Computed values

With r2SCAN meta-GGA, we obtain for the (0001) surface of CaLaNi2Ge2 [P-3m1] (remark: on the Ca side of (0001), nearest to Ca and Ni) a barrier to splitting adsorbed NH3 in r2SCAN of 0.87 eV, a barrier to splitting gaseous NH3 in r2SCAN of 0.15 eV and a transition-state energy for splitting NH3 in r2SCAN of 0.149 eV.

With r2SCAN meta-GGA, we obtain for the (100) surface of Yb3AlO [Pm-3m] (remark: on the YbAl side of (100), N next to Yb, H to Al and Yb) a barrier to splitting adsorbed NH3 in r2SCAN of 1.05 eV, a barrier to splitting gaseous NH3 in r2SCAN of 0.25 eV and a transition-state energy for splitting NH3 in r2SCAN of 0.249 eV.

Calculations on the (112) surface of Zn3GaO4 [I-42m] with r2SCAN meta-GGA (remark: on the Zn3Ga side of (112), N next to Zn, H to Ga) yield a barrier to splitting adsorbed NH3 in r2SCAN of 0.97 eV and a transition-state energy for splitting NH3 in r2SCAN of -0.123 eV.

With r2SCAN meta-GGA, we obtain for the (132) surface of La2Au3In5 [Cmc2_1] (remark: on the In side of (132), N next to La, H to Au and La) a barrier to splitting adsorbed NH3 in r2SCAN of 1.12 eV, a barrier to splitting gaseous NH3 in r2SCAN of 0.08 eV, an energy of NH3's fragments side by side in r2SCAN of -0.29 eV and a transition-state energy for splitting NH3 in r2SCAN of 0.083 eV.

With r2SCAN meta-GGA, we obtain for the (111) surface of Sc2SbS [Pnma] (remark: on (111), next to Sc) a barrier to splitting adsorbed NH3 in r2SCAN of 0.78 eV, an energy of NH3's fragments side by side in r2SCAN of -1.96 eV and a transition-state energy for splitting NH3 in r2SCAN of -0.515 eV.

With r2SCAN meta-GGA, we obtain for the (103) surface of SmCu2Ge2 [I4/mmm] (remark: on (103), N next to Sm, H to Ge and Sm) a barrier to splitting adsorbed NH3 in r2SCAN of 1.46 eV, a barrier to splitting gaseous NH3 in r2SCAN of 0.49 eV and a transition-state energy for splitting NH3 in r2SCAN of 0.487 eV.

Calculations on the (110) surface of BaCuGa [P213] with r2SCAN meta-GGA (remark: on (110), N next to Ba, H to Ba and Ga) yield a barrier to splitting adsorbed NH3 in r2SCAN of 0.81 eV, a barrier to splitting gaseous NH3 in r2SCAN of 0.16 eV, an energy of NH3's fragments side by side in r2SCAN of -1.13 eV and a transition-state energy for splitting NH3 in r2SCAN of 0.162 eV.

Calculations on the (112) surface of Ni4Be3Ge [P4/mmm] with r2SCAN meta-GGA (remark: on (112), N next to Be, H to Ni) yield a barrier to splitting adsorbed NH3 in r2SCAN of 1.03 eV, a barrier to splitting gaseous NH3 in r2SCAN of 0.11 eV and a transition-state energy for splitting NH3 in r2SCAN of 0.113 eV.